Relaxed structures from a DFT study of interstitial Pd in InAl3As4 (P-43m)

They can include metastable forms and reference structures, such as a clean host or a free molecule. Learned potentials proposed many of the starting structures, and made any amorphous part.

A periodic cell (Al18As24In6Pd), relaxed in r2SCAN with forces of up to 0.14 eV/Å left:
49
Lattice="-5.7807 -5.7807 5.7807 -5.7807 5.7807 5.7807 -5.7807 0 -11.5614" pbc="T T T"
Al -8.674 0.023 -8.656
As -7.268 1.484 -7.246
Al -8.725 -2.862 -5.804
Al -8.683 2.885 -5.783
In -5.744 -0.034 -5.72
As -10.093 -4.246 -4.291
As -7.357 -1.507 -4.278
As -10.101 1.526 -4.293
Al -11.595 -2.89 -2.884
Al -5.893 -2.914 -2.853
Al -8.729 0.017 -2.922
Al -11.603 2.912 -2.916
Al -2.868 0.093 -2.843
As -7.29 1.5 -1.567
As -10.08 4.277 -1.551
As -7.373 -4.28 -1.486
As -10.095 -1.48 -1.528
As -13.117 1.544 -1.529
As -4.334 -1.477 -1.423
Al -8.658 2.865 -0.085
Al -8.714 -2.832 -0.003
In -11.635 0.009 -0.049
In -0.012 -0.002 0.006
In -5.832 0.063 0.035
As -10.061 -4.207 1.522
As -13.107 -1.483 1.494
As -7.31 -1.487 1.51
As -1.539 -1.484 1.5
As -10.101 1.436 1.492
As -4.282 1.526 1.53
As -7.227 4.301 1.488
Pd -9.765 3.976 1.822
Al -5.794 -2.862 2.877
Al -11.583 -2.836 2.878
Al -14.506 0.019 2.858
Al -8.691 0.003 2.902
Al -5.794 2.901 2.907
As -7.272 -4.221 4.312
As -10.075 -1.49 4.29
As -4.311 -1.469 4.258
As -7.324 1.529 4.27
As -4.286 4.279 4.287
Al -8.7 -2.863 5.804
In -5.824 0.015 5.773
In -11.564 0.06 5.755
Al -8.695 2.904 5.787
As -7.312 -1.489 7.301
As -10.069 1.524 7.295
Al -8.704 0.009 8.675

A periodic cell (Al18As24In6Pd, charge +1, atomic moments summing to 0.7 μB), relaxed in r2SCAN with forces of up to 0.25 eV/Å left:
49
Lattice="-5.7807 -5.7807 5.7807 -5.7807 5.7807 5.7807 -5.7807 0 -11.5614" pbc="T T T"
Al -8.604 -0.003 -8.698
As -9.97 -1.474 -7.269
As -7.228 1.482 -7.289
Al -8.636 -2.93 -5.793
In -5.751 -0.083 -5.818
In -11.55 -0.028 -5.79
Al -8.645 2.85 -5.802
In -11.505 5.694 -5.817
As -10.044 -4.312 -4.306
As -7.265 -1.546 -4.283
As -10.04 1.48 -4.312
Al -11.545 -2.923 -2.923
Al -2.859 -0.127 -2.932
Al -8.646 -0.012 -2.941
Al -11.549 2.847 -2.93
Al -5.769 2.864 -2.923
As -10.074 -1.478 -1.572
As -13.08 1.481 -1.555
As -7.26 1.471 -1.552
As -7.294 -4.293 -1.491
As -4.264 -1.546 -1.518
As -10.039 4.208 -1.534
Al -8.722 -2.813 -0.063
In -5.729 0.013 -0.053
In -11.595 -0.025 -0.041
Al -8.681 2.796 -0.041
As -10.039 -4.309 1.468
Pd -7.257 -4.146 1.546
As -13.057 -1.531 1.484
As -7.26 -1.426 1.474
As -10.086 1.46 1.472
As -4.22 1.474 1.474
As -7.263 4.122 1.466
Al -5.674 -2.792 2.926
Al -14.459 -0.052 2.879
Al -8.666 0.02 2.869
Al -5.745 2.798 2.878
Al -11.541 2.858 2.881
As -7.241 -4.306 4.241
As -10.008 -1.551 4.21
As -4.246 4.207 4.236
As -7.275 1.469 4.28
Al -8.649 -2.91 5.746
In -11.536 -0.153 5.728
Al -8.667 2.857 5.761
As -7.265 -1.541 7.252
As -10.074 1.48 7.279
As -7.275 4.243 7.257
Al -8.67 -0.055 8.642

A periodic cell (Al18As24In6Pd, charge +1, atomic moments summing to 0.6 μB), relaxed in r2SCAN with forces of up to 0.17 eV/Å left:
49
Lattice="-5.7807 -5.7807 5.7807 -5.7807 5.7807 5.7807 -5.7807 0 -11.5614" pbc="T T T"
As -7.346 1.471 -7.287
Al -8.714 -2.865 -5.853
In -5.828 -0.027 -5.799
Al -8.709 2.862 -5.796
As -7.34 -1.525 -4.297
As -10.089 1.481 -4.315
As -10.107 -4.223 -4.163
Al -11.532 2.936 -2.988
Al -11.718 -2.851 -2.866
Al -5.833 -2.898 -2.902
Al -8.721 -0.018 -2.912
Al -2.979 0.006 -2.911
Al -5.837 2.869 -2.898
As -12.994 1.543 -1.572
As -7.319 -4.275 -1.502
As -10.106 -1.535 -1.545
As -4.337 -1.505 -1.519
As -7.346 1.488 -1.521
As -10.096 4.267 -1.52
Pd -14.84 0.337 -0.281
In -0.181 -0.06 -0.103
Al -8.73 -2.907 -0.015
In -11.55 -0.004 -0.007
In -5.847 -0.011 -0.015
Al -8.725 2.873 -0.021
As -10.13 -4.281 1.476
As -13.107 -1.504 1.482
As -7.36 -1.505 1.484
As -1.583 -1.506 1.506
As -10.092 1.509 1.506
As -4.351 1.509 1.499
As -7.375 4.298 1.474
Al -5.948 2.851 2.827
Al -5.859 -2.886 2.864
Al -14.471 -0.009 2.916
Al -8.735 -0.017 2.884
Al -2.972 0.009 2.886
As -7.386 -4.25 4.248
As -4.351 -1.508 4.24
As -4.316 4.174 4.192
As -10.125 -1.515 4.259
As -7.367 1.487 4.284
Al -8.76 -2.879 5.78
In -11.606 -0.011 5.77
In -5.831 -0.007 5.757
Al -8.748 2.888 5.767
As -7.361 -1.484 7.258
As -10.133 1.515 7.275
Al -8.737 0.028 8.632

A periodic cell (Al18As24In6Pd), relaxed in r2SCAN with forces of up to 0.15 eV/Å left:
49
Lattice="-5.7807 -5.7807 5.7807 -5.7807 5.7807 5.7807 -5.7807 0 -11.5614" pbc="T T T"
As -7.319 1.52 -7.286
Al -8.679 -2.91 -5.798
In -5.785 0.001 -5.824
Al -8.67 2.959 -5.791
As -7.283 -1.509 -4.32
As -10.047 1.526 -4.32
As -10.129 -4.174 -4.238
Al -11.648 -2.826 -2.856
Al -8.666 0.006 -2.944
Al -2.868 -0.009 -2.925
Al -11.524 2.919 -2.94
Al -5.675 2.805 -2.85
As -7.286 -4.268 -1.567
As -13.055 1.528 -1.563
As -10.04 4.303 -1.556
As -10.054 -1.485 -1.541
As -4.264 -1.499 -1.54
As -7.283 1.488 -1.531
Al -8.664 -2.886 -0.055
Al -8.672 2.903 -0.056
In -11.556 -0.01 -0.003
In -5.774 -0.012 -0.024
Pd -14.479 -0.085 0.166
As -10.018 -4.304 1.45
As -7.284 4.279 1.447
As -7.297 -1.504 1.469
As -10.051 1.528 1.465
As -4.267 1.501 1.473
As -12.966 -1.602 1.576
Al -14.441 0.011 2.807
Al -8.677 0.008 2.844
Al -5.832 2.849 2.823
Al -5.79 -2.875 2.859
Al -2.89 0.003 2.87
Al -11.556 2.904 2.855
As -7.291 -4.261 4.242
As -4.269 -1.515 4.244
As -4.317 4.257 4.172
As -10.029 -1.493 4.266
As -7.302 1.493 4.254
In -11.565 0.019 5.732
In -5.759 0.004 5.743
In -5.794 -5.76 5.752
Al -8.657 -2.88 5.769
Al -8.672 2.901 5.752
As -10.074 1.528 7.249
As -7.301 -1.461 7.258
As -7.282 4.28 7.259
Al -8.698 0.032 8.643

A periodic cell (Al18As24In6Pd), relaxed in r2SCAN with forces of up to 0.18 eV/Å left:
49
Lattice="-5.7807 -5.7807 5.7807 -5.7807 5.7807 5.7807 -5.7807 0 -11.5614" pbc="T T T"
Al -8.647 0.026 -8.689
As -10.011 -1.448 -7.254
As -7.277 1.519 -7.298
Al -8.664 -2.885 -5.77
In -11.566 0.022 -5.771
In -5.787 -0.024 -5.817
Al -8.664 2.896 -5.797
In -11.518 5.748 -5.78
As -10.056 -4.266 -4.277
As -7.289 -1.497 -4.277
As -10.054 1.532 -4.287
As -13.049 4.282 -4.268
Al -11.568 -2.881 -2.909
Al -5.787 -2.889 -2.91
Al -2.933 -0.062 -2.854
Al -14.426 0.007 -2.889
Al -8.667 0.029 -2.919
Al -11.555 2.896 -2.887
As -10.089 -1.449 -1.551
As -7.304 -4.259 -1.54
As -4.296 -1.545 -1.479
As -13.066 1.523 -1.501
As -7.289 1.523 -1.532
As -10.036 4.27 -1.517
Al -8.716 -2.823 -0.079
In -11.57 0.022 0.008
In -5.758 0.046 -0.039
Al -8.666 2.875 -0.009
As -10.141 -4.263 1.494
As -13.076 -1.493 1.489
As -7.281 -1.398 1.493
As -10.058 1.518 1.502
As -4.263 1.519 1.5
As -7.3 4.235 1.516
Pd -7.608 -3.931 1.831
Al -11.571 -2.846 2.895
Al -5.705 -2.825 2.942
Al -14.452 0.005 2.873
Al -8.694 0.024 2.912
Al -5.779 2.873 2.885
As -10.094 -1.455 4.303
As -7.286 1.516 4.282
As -7.278 -4.274 4.365
Al -8.694 -2.851 5.782
In -11.614 0.06 5.839
Al -8.646 2.889 5.798
As -7.282 -1.494 7.281
As -10.02 1.526 7.314
As -10.039 -1.514 10.027

A periodic cell (Al18As24In6Pd, charge -1, atomic moments summing to 0.3 μB), relaxed in r2SCAN:
49
Lattice="-5.7807 -5.7807 5.7807 -5.7807 5.7807 5.7807 -5.7807 0 -11.5614" pbc="T T T"
As -7.259 1.499 -7.291
As -9.964 4.223 -7.218
Al -8.665 -2.857 -5.798
In -5.736 0.018 -5.79
Al -8.598 2.824 -5.707
As -10.049 -4.236 -4.29
As -7.268 -1.486 -4.307
As -10.071 1.491 -4.275
As -13.074 -1.437 -4.241
Al -11.564 -2.869 -2.897
Al -5.767 -2.867 -2.92
Al -8.664 0.004 -2.917
Al -2.79 0.039 -2.918
Al -11.587 2.903 -2.931
As -4.25 -1.443 -1.571
As -7.262 1.483 -1.554
As -10.071 4.282 -1.569
As -7.285 -4.233 -1.527
As -10.055 -1.486 -1.52
As -13.09 1.537 -1.525
Al -8.745 2.806 -0.128
Al -8.669 -2.859 -0.017
In -11.589 0.018 -0.039
In -5.751 0.011 -0.009
As -7.38 4.203 1.378
As -10.02 -4.254 1.492
As -13.038 -1.496 1.519
As -7.268 -1.486 1.488
As -1.511 -1.456 1.472
As -10.077 1.495 1.473
As -4.308 1.552 1.526
Al -11.528 -2.882 2.885
Al -5.79 -2.922 2.881
Al -14.443 0.035 2.869
Al -8.649 0.026 2.872
Al -2.906 0.027 2.875
Al -5.79 3.015 2.875
As -7.26 1.55 4.235
As -10.056 -1.452 4.272
As -4.284 -1.493 4.252
As -7.37 -4.137 4.357
In -5.798 0.009 5.747
Al -8.628 2.983 5.685
In -5.771 -5.742 5.761
In -11.586 0.028 5.77
Al -8.738 -2.769 5.872
As -9.998 1.597 7.204
Pd -11.649 0.001 8.705
Al -8.739 0.037 8.674

A periodic cell (Al18As24In6Pd, charge -1, atomic moments summing to 0.3 μB), relaxed in r2SCAN with forces of up to 0.14 eV/Å left:
49
Lattice="-5.7807 -5.7807 5.7807 -5.7807 5.7807 5.7807 -5.7807 0 -11.5614" pbc="T T T"
As -7.276 -1.498 -10.039
As -7.309 1.491 -7.298
Al -8.717 -2.869 -5.81
In -5.812 -0.029 -5.803
Al -8.674 2.895 -5.791
In -11.535 5.764 -5.756
As -10.057 -4.268 -4.27
As -13.055 -1.492 -4.275
As -7.326 -1.51 -4.293
As -10.071 1.504 -4.304
Al -11.585 -2.895 -2.903
Al -5.809 -2.89 -2.897
Al -14.41 -0.003 -2.865
Al -8.691 0.006 -2.92
Al -11.563 2.889 -2.891
Al -5.822 2.892 -2.898
Al -2.937 -0.024 -2.815
As -7.282 -4.277 -1.528
As -15.827 -1.503 -1.512
As -10.097 -1.48 -1.538
As -4.309 -1.541 -1.475
As -13.061 1.52 -1.483
As -7.312 1.508 -1.524
As -10.053 4.266 -1.507
Al -8.725 -2.823 -0.018
In -11.57 0.006 0.011
In -5.781 0.055 -0.014
Al -8.664 2.878 0.01
Pd -7.548 -4.614 1.162
As -10.153 -4.285 1.505
As -13.087 -1.493 1.496
As -7.312 -1.424 1.467
As -10.078 1.525 1.507
As -4.268 1.505 1.515
As -7.268 4.241 1.498
Al -5.917 -3.033 2.744
Al -14.461 0.002 2.893
Al -2.918 -0.034 2.903
Al -8.65 0.07 2.873
Al -5.78 2.877 2.888
As -9.974 -1.577 4.197
As -4.357 -1.581 4.19
As -7.3 -4.315 4.346
As -7.277 1.52 4.297
In -11.378 -0.066 5.687
In -5.762 -0.034 5.743
Al -8.648 -2.91 5.816
Al -8.647 2.89 5.799
As -9.978 1.472 7.277

A periodic cell (Al18As24In6Pd), relaxed in r2SCAN with forces of up to 0.14 eV/Å left:
49
Lattice="-5.7807 -5.7807 5.7807 -5.7807 5.7807 5.7807 -5.7807 0 -11.5614" pbc="T T T"
As -7.294 1.496 -7.325
Al -8.724 -2.848 -5.867
In -5.77 0.016 -5.822
Al -8.681 2.845 -5.807
As -10.142 -4.29 -4.296
As -7.299 -1.42 -4.289
As -10.077 1.49 -4.296
Al -11.581 -2.87 -2.897
Al -8.715 0.006 -2.874
Al -2.887 0.001 -2.911
Al -5.798 2.844 -2.898
Al -11.581 2.865 -2.921
Al -5.733 -2.834 -2.836
As -13.094 1.494 -1.551
As -10.107 -1.482 -1.485
As -4.249 -1.469 -1.471
As -7.307 1.492 -1.499
As -10.091 4.211 -1.49
As -7.301 -4.299 -1.433
Al -8.71 -2.876 -0.004
In -5.808 0 0.012
Al -8.672 2.865 0.014
In -11.625 0.025 0.052
As -10.061 -4.286 1.497
As -13.1 -1.579 1.508
As -7.304 -1.52 1.498
As -10.051 1.507 1.535
As -4.289 1.507 1.491
As -7.293 4.255 1.51
Pd -13.35 1.796 1.778
Al -2.892 0.003 2.849
Al -5.803 -2.91 2.862
Al -14.507 -0.082 2.914
Al -8.673 -0.017 2.888
Al -5.792 2.872 2.889
As -10.064 -1.54 4.244
As -4.318 -1.478 4.214
As -7.296 -4.284 4.257
As -7.304 1.498 4.27
As -4.269 4.248 4.253
In -5.8 5.738 5.733
Al -8.685 -2.909 5.76
In -11.55 -0.058 5.774
In -5.805 -0.009 5.768
Al -8.681 2.868 5.785
As -7.308 -1.52 7.257
As -10.077 1.485 7.272
As -7.299 4.259 7.27
Al -8.684 -0.019 8.641

A periodic cell (Al18As24In6Pd, charge -1, atomic moments summing to 0.3 μB), relaxed in r2SCAN:
49
Lattice="-5.7807 -5.7807 5.7807 -5.7807 5.7807 5.7807 -5.7807 0 -11.5614" pbc="T T T"
As -7.314 1.5 -7.309
Al -8.723 -2.819 -5.808
In -5.782 0.048 -5.799
Al -8.665 2.87 -5.776
As -10.165 -4.285 -4.28
As -7.319 -1.426 -4.321
As -10.079 1.519 -4.279
Al -11.605 -2.892 -2.899
Al -2.926 -0.043 -2.881
Al -8.649 0.069 -2.911
Al -11.586 2.888 -2.904
Al -5.777 2.875 -2.894
As -9.972 -1.582 -1.591
As -4.366 -1.599 -1.605
As -13.058 1.497 -1.547
As -7.275 1.516 -1.486
As -10.089 4.239 -1.482
As -7.307 -4.321 -1.426
In -11.364 -0.073 -0.092
Al -8.651 -2.91 0.036
In -5.76 -0.048 -0.048
Al -8.649 2.887 0.012
Pd -13.399 1.088 1.069
As -10.052 -4.281 1.51
As -13.049 -1.553 1.493
As -7.278 -1.493 1.505
As -1.549 -1.516 1.481
As -9.977 1.469 1.495
As -4.292 1.497 1.469
As -7.28 4.276 1.519
Al -11.733 2.714 2.717
Al -5.809 -2.904 2.873
Al -8.628 -0.003 2.915
Al -2.913 0.001 2.854
Al -5.781 2.884 2.884
Al -14.497 -0.017 2.964
As -4.321 -1.486 4.236
As -7.314 -4.299 4.258
As -10.046 -1.504 4.268
As -7.279 1.518 4.295
As -4.271 4.263 4.269
Al -8.723 2.907 5.744
Al -8.675 -2.892 5.765
In -11.537 -0.024 5.807
In -5.791 0 5.788
In -5.815 5.747 5.755
As -7.308 -1.501 7.272
As -10.059 1.507 7.288
Al -8.68 -0.002 8.664

A periodic cell (Al36As48In12Pd, charge +2, atomic moments summing to 1.3 μB), relaxed in r2SCAN:
97
Lattice="5.7807 11.5614 5.7807 5.7807 5.7807 -11.5614 -5.7807 11.5614 -5.7807" pbc="T T T"
As 1.478 18.842 -15.827
Al 2.818 17.277 -14.379
As 4.271 18.855 -13.053
As 1.457 15.801 -13.016
In 5.756 11.597 -11.555
Al 2.867 20.262 -11.551
Al 2.889 14.443 -11.541
In -0.018 17.361 -11.537
In 5.77 23.154 -11.543
As 4.277 10.047 -10.068
As 1.5 13.056 -10.051
As -1.512 15.822 -10.053
As 4.281 15.838 -10.062
As 1.515 18.851 -10.052
As 4.281 21.618 -10.059
Al 2.912 11.57 -8.689
Al 0.009 14.459 -8.67
Al 5.791 14.456 -8.672
Al 2.907 17.351 -8.678
Al 0.004 20.232 -8.664
Al 5.779 20.234 -8.669
Al 2.885 23.113 -8.669
Al 8.67 23.118 -8.671
Al 5.765 25.997 -8.673
Al 5.772 8.698 -8.649
Al 8.643 11.552 -8.645
As 4.272 7.278 -7.297
As 1.561 10.004 -7.336
As 7.266 10.065 -7.268
As -1.52 13.068 -7.28
As 4.271 13.076 -7.293
As 1.522 15.835 -7.306
As 7.287 15.836 -7.285
As 4.273 18.855 -7.289
As 10.043 18.852 -7.297
As 1.504 21.612 -7.281
As 7.284 21.618 -7.287
As 4.264 24.622 -7.293
In 0.097 11.491 -5.865
Al -2.977 14.521 -5.86
In 0.003 5.792 -5.786
Al 2.918 8.657 -5.769
In 5.775 11.592 -5.768
Al 8.67 14.449 -5.786
Al 2.9 14.469 -5.797
In 0.036 17.346 -5.82
In 5.78 17.345 -5.792
Al 2.886 20.227 -5.78
Al 8.662 20.228 -5.786
In 5.772 23.125 -5.787
As 1.505 7.299 -4.277
As -1.508 10.08 -4.269
As 4.287 10.057 -4.275
Pd -1.538 13.109 -4.276
As 1.519 13.074 -4.261
As 7.297 13.071 -4.266
As -1.505 15.847 -4.277
As 4.28 15.832 -4.276
As 10.06 15.835 -4.276
As 1.507 18.836 -4.269
As 7.29 18.837 -4.279
As 4.277 21.616 -4.278
Al 2.893 5.789 -2.909
Al 0.019 8.682 -2.876
Al 2.905 11.542 -2.873
Al 5.789 14.454 -2.893
Al 2.91 17.348 -2.895
Al 8.668 17.332 -2.896
Al -0.011 20.214 -2.903
Al 5.773 20.212 -2.916
Al 2.869 23.096 -2.895
Al 0.082 14.515 -2.822
As 1.446 4.318 -1.549
As -1.52 7.306 -1.52
As 4.269 7.276 -1.51
As 1.526 10.043 -1.491
As 4.278 13.076 -1.512
As 7.284 15.838 -1.5
As 1.544 15.882 -1.455
As -1.516 18.845 -1.516
As 4.276 18.863 -1.506
As 1.491 21.599 -1.517
Al 2.905 8.657 0.012
In 0.03 11.544 0.007
In 5.778 11.563 -0.003
Al 2.91 14.447 0.016
Al 8.667 14.445 -0.006
Al 2.879 20.238 -0.014
As 1.512 7.279 1.511
As 4.282 10.05 1.501
As 1.509 13.073 1.509
As 7.293 13.066 1.509
As 4.28 15.852 1.498
As 1.521 18.864 1.516
Al 2.89 11.548 2.881
Al 5.757 14.442 2.863
In 5.76 11.541 5.742

A periodic cell (Al36As48In12Pd), relaxed in r2SCAN:
97
Lattice="5.7807 11.5614 5.7807 5.7807 5.7807 -11.5614 -5.7807 11.5614 -5.7807" pbc="T T T"
As 1.45 18.917 -15.773
Al 2.876 23.094 -14.459
Al -0.002 14.45 -14.448
As 1.504 15.842 -13.079
As 4.241 24.609 -13.073
In -0.012 11.572 -11.561
Al 2.905 14.464 -11.579
In 0.011 17.356 -11.577
Al 2.893 20.229 -11.566
As 4.259 10.07 -10.062
As 1.527 13.073 -10.079
As -1.485 15.833 -10.07
As 4.283 15.844 -10.063
As 1.514 18.852 -10.053
As 7.287 18.851 -10.053
As 4.281 21.621 -10.067
Al 0.002 8.67 -8.674
Al 2.882 11.568 -8.669
Al 0.068 14.492 -8.715
Al 5.782 14.452 -8.676
Al 8.666 17.339 -8.67
Al 2.906 17.351 -8.671
Al 0.004 20.232 -8.67
Al 5.784 20.242 -8.673
Al 2.892 23.116 -8.674
Al 5.711 8.71 -8.624
Al -2.889 11.554 -8.646
As -1.46 13.134 -7.352
As 4.24 7.289 -7.276
As 1.503 10.055 -7.287
As 7.27 10.052 -7.276
As 4.269 13.077 -7.293
As 7.279 15.839 -7.285
As 1.526 15.852 -7.28
As 4.273 18.869 -7.289
As 1.502 21.621 -7.282
As 7.28 21.629 -7.284
As 4.26 24.636 -7.292
Al 2.886 2.888 -5.774
In -0.011 5.799 -5.785
Al -2.89 8.71 -5.777
Al 2.88 8.677 -5.764
Pd -2.89 11.547 -5.764
In 0.024 11.57 -5.777
In 5.779 11.579 -5.773
Al -2.892 14.426 -5.779
Al 2.897 14.455 -5.774
Al 8.666 14.454 -5.781
In -0.006 17.337 -5.786
In 5.778 17.353 -5.783
In 11.532 17.352 -5.783
Al 2.888 20.241 -5.772
Al 8.664 20.235 -5.784
As 1.531 7.26 -4.266
As 4.282 10.059 -4.276
As 1.514 13.079 -4.261
As 7.291 13.077 -4.265
As -1.502 15.825 -4.283
As 4.279 15.846 -4.273
As 10.056 15.832 -4.274
As 1.503 18.844 -4.275
As 7.29 18.85 -4.275
As 4.282 21.622 -4.27
As -1.435 9.995 -4.21
Al 2.908 5.751 -2.886
Al -2.892 11.555 -2.925
Al 2.896 11.558 -2.889
Al 0.006 14.462 -2.883
Al 5.781 14.459 -2.885
Al 2.893 17.348 -2.882
Al 8.665 17.334 -2.892
Al -0.066 20.184 -2.933
Al 0.072 8.62 -2.844
As 1.44 21.563 -1.569
As 1.505 4.263 -1.503
As -1.5 7.284 -1.512
As 4.269 7.288 -1.514
As 1.516 10.066 -1.488
As -1.517 13.073 -1.532
As 4.27 13.075 -1.51
As 1.508 15.846 -1.497
As 7.28 15.841 -1.495
As 4.265 18.874 -1.508
In 0.006 5.773 0.001
Al 2.891 8.666 0.001
In -0.009 11.579 -0.01
In 5.788 11.576 0.004
Al 2.89 14.453 0.003
In 0.007 17.36 0.002
As 1.51 7.282 1.507
As 4.266 10.066 1.488
As 7.292 13.069 1.526
As 4.271 15.849 1.497
As 1.51 18.868 1.506
Al 5.776 14.464 2.88
Al 2.886 17.348 2.885
As 4.264 13.084 4.258

A periodic cell (Al36As48In12Pd, charge +1, atomic moments summing to 0.7 μB), relaxed in r2SCAN:
97
Lattice="5.7807 11.5614 5.7807 5.7807 5.7807 -11.5614 -5.7807 11.5614 -5.7807" pbc="T T T"
As 1.433 18.844 -15.84
Al 2.822 17.262 -14.438
As 4.249 13.071 -13.063
As 4.26 24.643 -13.068
As 1.458 15.809 -13.033
In -0.009 11.572 -11.562
Al 2.861 20.257 -11.579
In 5.762 23.143 -11.555
In 5.753 11.588 -11.538
Al 2.877 14.449 -11.542
In -0.018 17.351 -11.536
As 4.267 10.045 -10.061
As 4.275 15.852 -10.072
As 1.516 18.854 -10.061
As 4.269 21.61 -10.072
As 1.492 13.065 -10.038
As -1.504 15.814 -10.038
As 7.285 24.625 -10.043
Al 2.897 11.563 -8.681
Al 5.787 14.466 -8.683
Al 2.902 17.355 -8.675
Al 0.007 20.238 -8.673
Al 5.771 20.23 -8.677
Al 2.882 23.112 -8.677
Al 8.66 23.109 -8.663
Al 5.759 25.999 -8.677
Al 5.754 8.679 -8.644
Al -2.902 11.545 -8.634
Al 8.651 11.576 -8.649
Al 0.007 14.457 -8.632
As 4.258 7.279 -7.278
As 1.538 10.019 -7.312
As 7.263 10.069 -7.29
As 4.272 13.081 -7.313
As 1.526 15.845 -7.288
As 7.28 15.843 -7.289
As 4.269 18.863 -7.283
As 10.03 18.852 -7.307
As 1.506 21.618 -7.281
As 7.269 21.612 -7.281
As 4.259 24.622 -7.295
As -1.524 13.08 -7.219
Al 2.9 8.657 -5.76
In 0.08 11.486 -5.793
In 5.771 11.589 -5.783
Al 2.915 14.46 -5.793
Al 8.658 14.456 -5.778
Al -2.999 14.551 -5.802
In 11.518 17.323 -5.81
In 0.034 17.376 -5.811
In 5.779 17.35 -5.786
Al 2.891 20.244 -5.77
Al 8.659 20.225 -5.783
Al 2.89 26.001 -5.772
As 1.503 7.282 -4.272
As -1.51 10.012 -4.269
As 4.291 10.059 -4.285
Pd -1.579 13.142 -4.263
As 1.56 13.066 -4.267
As 7.286 13.068 -4.271
As 4.288 15.834 -4.277
As 10.042 15.834 -4.273
As -1.502 15.903 -4.284
As 7.29 18.842 -4.271
As 1.514 18.858 -4.265
As 4.279 21.633 -4.263
Al 2.895 5.782 -2.902
Al 0.007 8.647 -2.872
Al 2.922 11.544 -2.876
Al 5.786 14.448 -2.885
Al 0.081 14.511 -2.878
Al 2.906 17.343 -2.904
Al 8.662 17.33 -2.882
Al -0.008 20.228 -2.893
Al 5.774 20.22 -2.904
As 1.446 4.322 -1.541
As 4.273 7.29 -1.524
As 1.519 10.041 -1.513
As -1.521 13.078 -1.535
As 4.28 13.072 -1.499
As 7.285 15.828 -1.492
As 1.53 15.874 -1.477
As 4.273 18.849 -1.517
As 1.491 21.601 -1.495
Al 2.903 8.667 -0.001
In 0.02 11.547 -0.026
In 5.789 11.568 0.009
Al 2.898 14.45 0.006
In 5.779 17.344 -0.004
Al 2.878 20.206 -0.009
As 1.512 7.296 1.505
As 4.28 10.055 1.498
As 1.494 13.07 1.493
As 7.301 13.063 1.531
As 4.27 15.846 1.5
Al 2.88 11.552 2.874
Al 5.758 14.444 2.874

A periodic cell (Al36As48In12Pd, charge -1, atomic moments summing to 0.4 μB), relaxed in r2SCAN:
97
Lattice="5.7807 11.5614 5.7807 5.7807 5.7807 -11.5614 -5.7807 11.5614 -5.7807" pbc="T T T"
As 1.534 18.833 -15.807
As 1.501 15.829 -13.074
As 4.255 24.639 -13.085
As 4.357 18.755 -12.983
Al -2.875 14.445 -11.562
Al 2.853 14.438 -11.556
In 0.012 17.339 -11.562
Al 2.929 20.18 -11.558
Al 2.886 8.667 -11.538
In -0.004 11.552 -11.546
In 5.919 17.201 -11.421
As -1.487 15.824 -10.063
As 1.508 18.848 -10.055
As 4.271 21.621 -10.067
As 7.286 24.615 -10.054
As 4.274 10.041 -10.041
As 1.503 13.044 -10.038
As 4.177 15.811 -10.032
As 7.311 18.943 -10.029
Pd 7.605 15.502 -9.733
Al -0.002 8.665 -8.654
Al 5.797 8.66 -8.662
Al 2.883 11.532 -8.656
Al 0.009 14.441 -8.661
Al 5.707 14.42 -8.651
Al 2.847 17.328 -8.667
Al 0.01 20.222 -8.681
Al 5.779 20.265 -8.67
Al 2.89 23.101 -8.676
Al 5.786 26.001 -8.668
As 4.272 7.281 -7.291
As 1.498 10.043 -7.267
As 7.314 10.015 -7.266
As 4.254 13.028 -7.253
As -1.511 13.062 -7.287
As 1.496 15.829 -7.265
As 4.256 18.857 -7.31
As 10.084 18.871 -7.256
As 1.508 21.61 -7.295
As 7.289 21.618 -7.267
As 4.274 24.615 -7.292
As 7.267 15.85 -7.177
In 0.016 5.771 -5.784
Al 2.898 8.661 -5.769
In 5.819 11.537 -5.778
In -5.761 11.559 -5.76
In -0.001 11.558 -5.766
Al -2.882 14.44 -5.762
Al 2.879 14.442 -5.768
Al 8.672 14.444 -5.756
In 5.742 17.378 -5.753
Al 2.882 20.224 -5.78
In 0.002 17.319 -5.74
As 1.522 7.263 -4.276
As -1.514 10.048 -4.279
As 4.295 10.049 -4.284
As 1.505 13.068 -4.271
As 7.295 13.057 -4.258
As 4.265 15.83 -4.271
As 10.071 15.829 -4.267
As 1.521 18.839 -4.264
As 7.285 18.85 -4.252
As 4.271 21.602 -4.271
As -1.486 15.797 -4.247
Al 0.022 2.887 -2.892
Al 2.904 5.752 -2.897
Al 0.004 8.658 -2.925
Al 2.893 11.547 -2.932
Al -2.851 11.553 -2.85
Al 0.001 14.4 -2.851
Al 5.778 14.443 -2.897
Al -2.883 17.293 -2.883
Al 2.885 17.321 -2.889
Al 8.674 17.325 -2.889
Al 0.022 20.225 -2.886
Al 2.892 23.106 -2.886
As 1.53 10.03 -1.601
As 1.52 4.259 -1.506
As 4.307 7.247 -1.525
As -1.519 7.298 -1.518
As 4.249 13.077 -1.524
As 1.494 15.841 -1.51
As 7.29 15.82 -1.51
As 4.268 18.835 -1.504
As 1.514 21.609 -1.49
Al 2.908 8.636 -0.069
In -0.034 5.75 -0.032
In 5.806 11.598 -0.038
Al 2.889 14.484 0
In -0.012 17.347 -0.011
Al 2.891 20.221 0.008
As 1.498 7.164 1.5
As 4.383 10.07 1.488
As 7.307 13.069 1.507
As 4.294 15.838 1.508
Al 2.911 11.623 2.911
Al 2.892 17.327 2.893
